Computed values

Compound, Case, Theory, Remark, Result
H* on Si-terminated TaSi2(10-12) pre-covered with 11.8 Si nm⁻², 1.53 nm² of surface per periodic cell, optB88-vdW//rev-vdW-DF2, the same calculation in rev-vdW-DF2 missed its lab check on clean surfaces, ΔE_f (vs. H2(g)) -0.60 eV; change in E_ads with respect to the pristine surface (positive = less strongly bound) -0.27 eV
reactant complex of the gas-phase reaction Al(CH3CH(CH3)O)(CH3)2 + Si(OH)3(Si(OH)3) → Al(CH3CH(CH3)O)(Si(OH)3)(CH3) + Si(OH)3(CH3), "singlet; second reactant: a molecular model of an oxygen vacancy, which is an Si-Si bond; surface modeled: silica", r²SCAN-D4//ωB97X-D3(BJ), not checked against measurements, enthalpy change from the free reactants at 298 K -126.6 kJ/mol
AlH(CH3)I adsorbed on θ-CuAl2(101) (Al/Cu-terminated), -, RPBE//rev-vdW-DF2, the same calculation in rev-vdW-DF2 missed its lab check, "adsorption energy, with more negative values meaning stronger binding -0.90 eV; ΔE_form (ref. Al(s), CH4(g), HI(g), H2(g)) -0.80 eV"
non-crystalline HfO2 layer over a non-crystalline In3GaZn2O8 underlayer, In atom (bonded to 4 O at 2.06 to 2.35 Å and 1 In at 2.82 Å; 2.0 Å from the defect's centre; 3.8 Å into the amorphous In3GaZn2O8 from the interface) at an O vacancy (charge 0; 4.0 Å into the amorphous In3GaZn2O8 from the interface) in a stack, r²SCAN ΔSCF on HSE06 geometries, atoms' shifts narrowly missed their lab check; one small model of the interface; includes a wider rearrangement of the stack; atoms move off their sites; the defect has rebonded away from its first site, defect-induced shift in the In 3d binding energy of the same atom -0.46 eV